Simulation summary

Formula & Space group & Case & Theory & Remark & Result \\
\hline
monoclinic Ta$_2$WMo$_2$ & No. 12 & +0.5% isotropic strain within the (001) plane & DFT-PBEsol & - & mean density of states in a window of roughly ±0.2 eV centred on E$_F$ 0.495 states/eV per atom; strain energy 0.841 meV/atom; mean in-plane normal stress in the tension-positive convention 1.723 GPa \\
orthorhombic Ga$_4$As$_3$Bi & No. 25 & - & DFT-PBE & doubtful & mean density of states in a window of roughly ±0.2 eV centred on E$_F$ 0.018 states/eV per atom \\
orthorhombic SnCN$_2$ & No. 46 & - & DFT-PBEsol & - & mean density of states in a window of roughly ±0.2 eV centred on E$_F$ 0.083 states/eV per atom \\
orthorhombic AgAu$_2$ & No. 63 & at the lattice parameters of PdAu$_2$ & DFT (LDA) & - & mean density of states in a window of roughly ±0.2 eV centred on E$_F$ 0.290 states/eV per atom \\
tetragonal V$_4$Zn$_5$ & No. 139 & -1.6% isotropic strain within the (001) plane & DFT-PBEsol & - & mean density of states in a window of roughly ±0.2 eV centred on E$_F$ 0.715 states/eV per atom; strain energy 2.958 meV/atom; mean in-plane normal stress in the tension-positive convention -1.911 GPa \\
Hf2VCo & P4/mmm & - & DFT-PBE & - & mean density of states in a window of roughly ±0.2 eV centred on E$_F$ 1.113 states/eV per atom; average v$_F$ 2.984 10⁵ m/s \\
ordered Ta$_{0.5}$Nb$_{0.5}$S$_2$ & - & two-dimensional (2D) nanosheet & PW91 & - & mean density of states in a window of roughly ±0.2 eV centred on E$_F$ 0.740 states/eV per atom \\
tetragonal RuPt & No. 123 & - & DFT-PBE & - & mean density of states in a window of roughly ±0.2 eV centred on E$_F$ 1.445 states/eV per atom; average v$_F$ 4.680 10⁵ m/s \\
MnCuAl4 & I422 & - & optB88-vdW & - & mean density of states in a window of roughly ±0.2 eV centred on E$_F$ 0.396 states/eV per atom; spin polarization ratio near the Fermi energy 42.31 %; largest single-site spin moment (m$_{max}$) 1.149 μ_B \\
cubic ordered Zr$_{0.25}$Ti$_{0.75}$N & No. 221 & - & DFT-PBEsol & - & mean density of states in a window of roughly ±0.2 eV centred on E$_F$ 0.411 states/eV per atom \\
hexagonal MoVTe$_4$ & No. 187 & - & rev-vdW-DF2 & - & mean density of states in a window of roughly ±0.2 eV centred on E$_F$ 0.299 states/eV per atom; spin polarization ratio near the Fermi energy -25.27 %; largest single-site spin moment (m$_{max}$) 0.862 μ_B \\
Hf3ZrN2 & Amm2 & - & DFT-PBE & - & mean density of states in a window of roughly ±0.2 eV centred on E$_F$ 0.429 states/eV per atom \\